Computed values

We ran r2SCAN meta-GGA on Mg3Te2I2 (Pmn21) and found that its clamped-ion dielectric permittivity ε(∞) is 4.37. When sphene (CaTiSiO5) (C2/c) is calculated with PBE0, the clamped-ion dielectric permittivity ε(∞) is 3.78, the frequency of the lowest Γ-point optical mode is -80 cm⁻¹ and the highest optical phonon frequency for q → 0 including the nonanalytic term is 1021 cm⁻¹.